[DFT-PBEsol] C14H18Br2At2N2 in P-1 (remark: doubtful: the cell isn't fully relaxed): hole effective mass (harmonic mean over directions) = 3.912 mₑ
[r2SCAN+rVV10] hexagonal strontium nickelate in P63/mmc, under uniaxial strain of +1.5% in the [1-100] direction: strain energy Es = 1.415 meV per atom, axial stress under uniaxial loading (tensile positive) = 2.566 GPa
[DFT-HSE06] cubic Mn3B7O13Br, 120-degree spin ordering: magnetic moment = 0.0 μB per atom
[SevenNet-0 (machine-learned potential)] Pd7Pt5 in Cm: formation energy per atom = 0.0 eV/atom
[vdW-DF3-opt2] MgCaRb2As2 in P-4m2: me* = 0.15 mₑ
[LDA (VWN)] TaHf in Pm-3m, (001) biaxial strain, ε∥ = -2.25%, ε⊥ = 0: DOS near EF (about ±0.2 eV) = 1.712 states/eV per atom, mean Fermi velocity ⟨vF⟩ = 4.653 10⁵ m/s
[DFT-r2SCAN] InScS2 in R-3m: θD from the mean sound velocity = 313.8 K
[DFT-PBEsol] Ga4NAs3 in Cm, at 2.5 GPa: atomic volume = 19 Å³/atom
[DFT-r2SCAN] GaBiAg2Se4 in P1, Cm site ordering: theoretical density = 7.410 g cm⁻³, mean NN distance = 2.678 Å
[GFN1-xTB (tight binding)] Mo2WS2Se4 in P3m1 (remark: doubtful: it relaxed to a cell whose proportions differ from the given one's by over 8%): atomic volume = 19 Å³/atom
[SevenNet-l3i5+D3(BJ) (machine-learned potential)] ScO2 (scandium dioxide) in C2/m, -2.4% biaxial strain parallel to (001): strain energy Es = 11.09 meV per atom, average in-plane stress (tensile positive) = -7.175 GPa
[DFT-HSE06] Au7Nb6 in R-3m, lattice fixed to that of Nb6Ni7: DOS near EF (about ±0.4 eV) = 0.557 states/eV per atom
[PET-OMat-S (machine-learned potential)] Ni3Au2Ga2 in R-3m: formation energy per atom = -0.2 eV/atom
[PBEsol+DMFT] FeCsSb in P4/nmm, P = 2 GPa: maximum dynamically screened moment of a d shell in the paramagnetic state = 1.556 μB, max. instantaneous d moment = 2.255 μB, quasiparticle mass enhancement factor m*/mb = 3.166
[DFT-r2SCAN] InCd2Sc3 in P4/mmm, +1.2% biaxial strain parallel to (100): atomic volume = 22 Å³/atom
[DFT-HSE06] Al2CoCu2Nb in Pmma, lattice fixed to that of NbRu2CoAl2: magnetic moment = 0.1 μB per atom
[PET-OMAD-S (machine-learned potential)] ZrAuSn in P63/mmc (remark: without LO-TO splitting): highest optical phonon frequency at Γ = 188 1/cm
[HSE06+D3] C6I6 in P21/c: me* = 0.63 mₑ
[DFT-r2SCAN] Bi2CoZr2Hf4 in Amm2: formation energy per atom = -0.3 eV/atom
[DFT-HSE06] W2CuYO8 in P-1: computed bandgap energy = 2.5 eV
[TM] ScPt2Ga7 in I4/mmm: DOS near EF (about ±0.2 eV) = 0.272 states/eV per atom
[DFT-r2SCAN] Ag4Cl2IBr in Aem2: formation energy per atom = -0.5 eV/atom
[PET-OMat-S (machine-learned potential)] TeS2 (tellurium disulfide) in P63/mmc (remark: doubtful: it includes the strain energy of another functional's geometry): energy difference ΔE with respect to the P212121 phase = 144.8 meV per atom
[Stillinger-Weber (force field)] Hg3ZnTe4 in Amm2: lowest optical phonon frequency at Γ (imaginary shown as negative) = 39.60 1/cm